(112̄0) hexagonal ordered Si₀.₅Ge₀.₅ surface [P6̄m2], hydrogen-terminated film, 9.8 Å thick; GGA-PBE; ionisation energy 4.58 eV
Sn3SeTe2 [C2/m], (010) surface, 13.1 Å film; r2SCAN meta-GGA; ionisation energy 4.57 eV
SnSi3S4Se4, sheet; GGA-PBE (remark: doubtful); ionisation energy 5.99 eV
(112̄0) rhombohedral LiNbO₃ surface [R3c], 7.7 Å thin film; GGA-PBE; ionisation energy 7.01 eV
Mo2Se3Te, sheet; GGA-PBE (remark: doubtful); ionisation energy 4.96 eV
ordered Sn₀.₇₅Ge₀.₂₅S, two-dimensional crystal; revPBE (remark: doubtful); ionisation energy 4.82 eV
(010) beta-NaFeO2-type ZnGeN₂ surface, 13.0 Å thin film; GGA-PBE; ionisation energy 5.97 eV
monoclinic CaCdI₄ (calcium cadmium iodide) [P2/m], two-dimensional crystal, 2L; PBE+D3(BJ); ionisation energy 6.48 eV